Calculated properties

r2SCAN meta-GGA run on HfY₂CaN₄ in P2/m, monoclinic finished: interband ε2 (3 eV) = 4.8, interband ε2 (5 eV) = 4.2